First-principles data

Crystal & Symmetry & Method & Remark & Result \\
\hline
Sc$_2$IrCu & Fm$\bar{3}$m & DFT-PBEsol & - & elastic stiffness constant C$_{44}$ 65.78 GPa; Poisson's ratio (Hill) 0.341; polycrystalline longitudinal sound velocity 4.819 km s⁻¹; transverse sound velocity v$_t$ of the polycrystalline aggregate 2.367 km s⁻¹; elastic-constant Debye temperature T$_D$ 311.7 K \\
MgCdZn$_5$Se$_7$ & R3m & MACE-MPA-0 (machine-learned potential) & - & elastic stiffness constant C$_{44}$ 17.02 GPa; Poisson's ratio (Hill) 0.321; polycrystalline longitudinal sound velocity 4.072 km s⁻¹; transverse sound velocity v$_t$ of the polycrystalline aggregate 2.091 km s⁻¹; elastic-constant Debye temperature T$_D$ 238.2 K \\
CuAl$_6$Ge$_2$ & P$\bar{6}$2m & PET-OMAD-S (machine-learned potential) & - & elastic stiffness constant C$_{44}$ 26.63 GPa; Poisson's ratio (Hill) 0.359; polycrystalline longitudinal sound velocity 5.141 km s⁻¹; transverse sound velocity v$_t$ of the polycrystalline aggregate 2.414 km s⁻¹; elastic-constant Debye temperature T$_D$ 318.4 K \\
BaSrCuGa & R3m & PET-MAD-S 1.6 (machine-learned potential) & - & elastic stiffness constant C$_{44}$ 2.90 GPa; Poisson's ratio (Hill) 0.308; polycrystalline longitudinal sound velocity 2.541 km s⁻¹; transverse sound velocity v$_t$ of the polycrystalline aggregate 1.338 km s⁻¹; elastic-constant Debye temperature T$_D$ 135.8 K \\
InNiSb & F-43m & DFT-PBEsol & - & elastic stiffness constant C$_{44}$ 32.57 GPa; Poisson's ratio (Hill) 0.328; polycrystalline longitudinal sound velocity 4.206 km s⁻¹; transverse sound velocity v$_t$ of the polycrystalline aggregate 2.130 km s⁻¹; elastic-constant Debye temperature T$_D$ 263.0 K \\
MgNb$_2$B$_6$ & P6/mmm & PET-OMat-S (machine-learned potential) & - & elastic stiffness constant C$_{44}$ 196.0 GPa; Poisson's ratio (Hill) 0.162; polycrystalline longitudinal sound velocity 9.294 km s⁻¹; transverse sound velocity v$_t$ of the polycrystalline aggregate 5.904 km s⁻¹; elastic-constant Debye temperature T$_D$ 918.9 K \\
TaNi$_2$Si$_2$ & I4/mmm & PET-OMat-S (machine-learned potential) & - & elastic stiffness constant C$_{44}$ 87.74 GPa; Poisson's ratio (Hill) 0.345; polycrystalline longitudinal sound velocity 5.629 km s⁻¹; transverse sound velocity v$_t$ of the polycrystalline aggregate 2.735 km s⁻¹; elastic-constant Debye temperature T$_D$ 390.3 K \\
BaRu$_2$SiP & I4mm & PET-OMat-S (machine-learned potential) & - & elastic stiffness constant C$_{44}$ 39.45 GPa; Poisson's ratio (Hill) 0.233; polycrystalline longitudinal sound velocity 4.660 km s⁻¹; transverse sound velocity v$_t$ of the polycrystalline aggregate 2.750 km s⁻¹; elastic-constant Debye temperature T$_D$ 330.7 K \\
Ta$_4$Ti$_2$C$_3$ & P31m & SevenNet-l3i5 (machine-learned potential) & doubtful: the cell is unstable against strain in DFT & elastic stiffness constant C$_{44}$ 71.15 GPa; Poisson's ratio (Hill) 0.317; polycrystalline longitudinal sound velocity 5.290 km s⁻¹; transverse sound velocity v$_t$ of the polycrystalline aggregate 2.738 km s⁻¹; elastic-constant Debye temperature T$_D$ 380.4 K \\
ScPtCo$_4$ & F$\bar{4}$3m & DFT-PBEsol & - & elastic stiffness constant C$_{44}$ 89.92 GPa; max. atomic spin moment m$_s$ 1.611 Bohr magnetons; Poisson's ratio (Hill) 0.320; polycrystalline longitudinal sound velocity 5.467 km s⁻¹; transverse sound velocity v$_t$ of the polycrystalline aggregate 2.813 km s⁻¹; elastic-constant Debye temperature T$_D$ 403.8 K \\
Al$_7$P$_2$AsSb$_4$ & R3m & PET-OMAD-S (machine-learned potential) & - & elastic stiffness constant C$_{44}$ 26.81 GPa; Poisson's ratio (Hill) 0.285; Vickers hardness (empirical model) 4.474 GPa; polycrystalline longitudinal sound velocity 5.107 km s⁻¹; transverse sound velocity v$_t$ of the polycrystalline aggregate 2.801 km s⁻¹; elastic-constant Debye temperature T$_D$ 315.8 K \\
Ag3TeSe3Br & R3m & PET-OMat-S (machine-learned potential) & - & elastic stiffness constant C$_{44}$ 8.53 GPa; Poisson's ratio (Hill) 0.340; polycrystalline longitudinal sound velocity 2.852 km s⁻¹; transverse sound velocity v$_t$ of the polycrystalline aggregate 1.405 km s⁻¹; elastic-constant Debye temperature T$_D$ 151.9 K \\
Sc$_3$Pd$_2$Mg & P4/mmm & PET-OMat-S (machine-learned potential) & - & elastic stiffness constant C$_{44}$ 42.66 GPa; Poisson's ratio (Hill) 0.317; polycrystalline longitudinal sound velocity 4.721 km s⁻¹; transverse sound velocity v$_t$ of the polycrystalline aggregate 2.443 km s⁻¹; elastic-constant Debye temperature T$_D$ 301.0 K \\
Sc$_2$NiGa & P4/mmm & MACE-MPA-0 (machine-learned potential) & - & elastic stiffness constant C$_{44}$ 50.52 GPa; Poisson's ratio (Hill) 0.286; polycrystalline longitudinal sound velocity 5.186 km s⁻¹; transverse sound velocity v$_t$ of the polycrystalline aggregate 2.838 km s⁻¹; elastic-constant Debye temperature T$_D$ 363.6 K \\
ZnGa$_4$As$_4$S & R3m & PET-OMat-S (machine-learned potential) & - & elastic stiffness constant C$_{44}$ 32.48 GPa; Poisson's ratio (Hill) 0.246; polycrystalline longitudinal sound velocity 4.758 km s⁻¹; transverse sound velocity v$_t$ of the polycrystalline aggregate 2.761 km s⁻¹; elastic-constant Debye temperature T$_D$ 319.8 K \\
Ti$_3$VAl$_2$C$_2$ & P3m1 & PET-OMat-S (machine-learned potential) & - & elastic stiffness constant C$_{44}$ 110.2 GPa; Poisson's ratio (Hill) 0.190; polycrystalline longitudinal sound velocity 8.239 km s⁻¹; transverse sound velocity v$_t$ of the polycrystalline aggregate 5.100 km s⁻¹; elastic-constant Debye temperature T$_D$ 703.5 K \\